Simulation summary

Crystal & Functional & Remark & Result \\
\hline
Ba$_{3}$P$_{14}$(010)/RbHgF$_{3}$(100) interface & r²SCAN+rVV10 & - & work of interfacial separation 1.22 J m⁻²; shortest distance across the interface 2.33 angstrom; interface dipole 0.521 eV \\
Mg(0001)/fluorite-structured SrF$_{2}$(111) interface & r²SCAN+rVV10 & this method failed a lab check: a work of adhesion's change between two substrates & work of separation (WoS) 0.350 J m⁻²; adhesion energy W$_{ad}$ (capped at twice the metal's surface energy) 0.348 J m⁻²; contact angle 118 ° \\
W$_{5}$Si$_{3}$(101)/CuBS$_{2}$(101) interface & r²SCAN+rVV10 & this method failed a lab check: work of separation & work of interfacial separation 2.26 J m⁻² \\
TiN(100)/Mo$_{2}$N(001) interface & r²SCAN+rVV10 & - & work of interfacial separation 3.92 J m⁻²; shortest distance across the interface 2.09 angstrom; contact potential V$_{c}$ -0.937 eV \\
HfTe$_{5}$(010)/Ta(111) interface & r²SCAN+rVV10 & - & work of interfacial separation 2.50 J m⁻²; shortest distance across the interface 2.70 angstrom; contact potential V$_{c}$ 0.664 eV \\
HfGe$_{2}$(010)/Ta$_{2}$N(0001) interface & r²SCAN+rVV10 & - & work of interfacial separation 4.59 J m⁻²; shortest distance across the interface 2.67 angstrom; contact potential V$_{c}$ 0.236 eV \\
Co(0001)/orthorhombic perovskite-structured LaScO$_{3}$(001) interface & r²SCAN+rVV10 & this method failed a lab check: a work of adhesion's change between two substrates & work of separation (WoS) 1.51 J m⁻²; adhesion energy W$_{ad}$ (capped at twice the metal's surface energy) 1.51 J m⁻²; contact angle 114 ° \\
hexagonal BN(0001)/BaO$_{2}$(110) interface & r²SCAN+rVV10 & - & work of interfacial separation 0.424 J m⁻²; shortest distance across the interface 2.89 angstrom; interface dipole 0.227 eV \\
RbO(011)/t-ZrO$_{2}$(100) interface & r²SCAN+rVV10 & - & work of interfacial separation 0.675 J m⁻²; shortest distance across the interface 2.10 angstrom; interface dipole -3.04 eV \\
Rb$_{2}$SnCl$_{6}$(110)/Ge(110) interface, lattice match 2 & r²SCAN+rVV10 & - & work of interfacial separation 0.727 J m⁻²; shortest distance across the interface 2.27 angstrom; interface dipole 0.231 eV \\
LaNbO$_{4}$(110)/YOF(0001) interface & r²SCAN+rVV10 & - & work of interfacial separation 0.612 J m⁻²; shortest distance across the interface 2.48 angstrom; interface dipole -0.811 eV \\
I4mm Pb2ZrTiO6(100) [perovskite (110)] on Fd-3m Ge(110), fit 2 & r²SCAN+rVV10 & - & work of interfacial separation 1.55 J m⁻²; shortest distance across the interface 1.87 angstrom; interface dipole -0.657 eV \\
ZnAl$_{2}$Te$_{4}$(100)/BaSnO$_{3}$(100) interface & r²SCAN+rVV10 & - & work of interfacial separation 0.262 J m⁻²; shortest distance across the interface 3.05 angstrom; interface dipole -0.716 eV \\
TiRe(100)/cubic TaN(100) interface & r²SCAN+rVV10 & - & work of interfacial separation 6.80 J m⁻²; shortest distance across the interface 2.14 angstrom; contact potential V$_{c}$ 1.18 eV \\
CrGeTe$_{3}$(0001)/ZrSiO$_{4}$(100) interface & r²SCAN+rVV10 & - & work of interfacial separation 0.351 J m⁻²; shortest distance across the interface 3.19 angstrom; interface dipole -0.0144 eV \\
Ti$_{5}$Te$_{4}$(100)/TaIr$_{3}$(100) interface & r²SCAN+rVV10 & - & work of interfacial separation 2.92 J m⁻²; shortest distance across the interface 2.35 angstrom; contact potential V$_{c}$ -1.14 eV \\